First-principles data

r²SCAN+rVV10 gives Hf2Se3S (space group No. 164) (calculated at 600 K) a lattice thermal conductivity (kL) of 3.6 W/m·K, a lattice thermal conductivity without isotope scattering of 3.6 W/m·K, a lattice contribution to the thermal conductivity with 100 nm grains of 2.3 W/m·K, a lattice contribution to the thermal diffusivity of 2.1 mm²/s, a CV of 1.66 MJ/(m³ K) and an anharmonic phonon linewidth as a percentage of phonon frequency (weighted by heat capacity) of 6.3.
r²SCAN+U gives FeAuF6 (space group R-3) a √⟨u²⟩ per Cartesian component for Fe at 298 K of 0.082 Å, a √⟨u²⟩ per Cartesian component for Au at 298 K of 0.079 Å and a √⟨u²⟩ per Cartesian component for F at 298 K of 0.119 Å.